Simulation summary

BLYP predicts that LaCoPtSi₂ (P4/nmm) (on the lattice of LaIrPtSi2) has a magnetic moment per atom of 0.09 μB/atom.